According to transition-state theory on r2SCAN+rVV10, the reaction Si-O + HCl → Si-Cl + H-O of one molecule with one Si-O bond in a-SiOCN containing 11 at.% H (Si40O40N18C10H14 cell) (at one 1.62 Å bond picked as typical, with the attacked Si bonded to 3 O and 1 N, and the leaving O to 2 Si at an angle of 120° to the bond) (remark: not checked against measurements; the glass is a bond-switching model; rough, as the saddle's unstable mode wasn't resolved; the attacked bond doesn't fully break; a higher saddle may lie on the way; no tunnelling or back reaction) has a lg A at 900 °C (prefactor A in s⁻¹, incl. ZPVE contribution) of 12.1. According to transition-state theory on r2SCAN+rVV10, the reaction Si-Si + HBr → Si-Br + H-Si of one molecule with one Si-Si bond in amorphous Si:H at 10 at.% H concentration (cell composition H12Si108) (at one 2.33 Å bond picked for a low transition state, with the attacked Si bonded to 4 Si, and the leaving Si to 4 Si at angles of 89°, 111° and 134° to the bond) (remark: not checked against measurements; a learned potential made the glass; other bonds change too; the attacked bond doesn't fully break; no tunnelling or back reaction) has a lg A at 25 °C (prefactor A in s⁻¹, incl. ZPVE contribution) of 12.8, a log10 rate coefficient (s⁻¹, molecule already at the bond, 400 °C) of 10.1, a lg A at 400 °C (prefactor A in s⁻¹, incl. ZPVE contribution) of 12.3, a log10 rate coefficient (s⁻¹, molecule already at the bond, 900 °C) of 10.9 and a lg A at 900 °C (prefactor A in s⁻¹, incl. ZPVE contribution) of 12.2. At the transition-state theory on r2SCAN+rVV10 level, the reaction Si-O + HBr → Si-Br + H-O of one molecule with one Si-O bond in B/P co-doped amorphous silica (3 B and 2 P per 14 Si, Si28B6P4O75 supercell) (at one 1.63 Å bond picked as typical, with the attacked Si bonded to 4 O, and the leaving O to 2 Si at an angle of 141° to the bond) (remark: not checked against measurements; the glass is a bond-switching model; no tunnelling or back reaction) shows a lg A at 25 °C (prefactor A in s⁻¹, incl. ZPVE contribution) of 11.7, a log10 rate coefficient (s⁻¹, molecule already at the bond, 400 °C) of -1.7, a log10 of the reaction rate per bond in s⁻¹ at 400 °C, in equilibrium with the gas at 1 bar of -8.9, a lg A at 400 °C (prefactor A in s⁻¹, incl. ZPVE contribution) of 11.9, a log10 rate coefficient (s⁻¹, molecule already at the bond, 900 °C) of 4.1 and a log10 of the reaction rate per bond in s⁻¹ at 900 °C, in equilibrium with the gas at 1 bar of -3.0.